densified amorphous SiO2, reaction Si-O + H2O → Si-OH + H-O of one molecule with one Si-O bond, at one 1.63 Å bond picked as typical, with the attacked Si bonded to 4 O, and the leaving O to 2 Si at an angle of 131° to the bond
functional: transition-state theory on r²SCAN+rVV10
remark: not checked against measurements; the glass is a bond-switching model; other bonds change too; includes the molecule's move from another atom, where it may react more easily; the attacked bond doesn't fully break; no tunnelling or back reaction
log10 of the prefactor in s⁻¹ (including the zero-point term, 25 °C): 15.3
log10 of the rate constant in s⁻¹ (once the molecule is beside the bond, 400 °C): 1.0
log10 of the prefactor in s⁻¹ (including the zero-point term, 400 °C): 14.2
log10 of the rate constant in s⁻¹ (once the molecule is beside the bond, 900 °C): 6.4
log10 of the prefactor in s⁻¹ (including the zero-point term, 900 °C): 14.0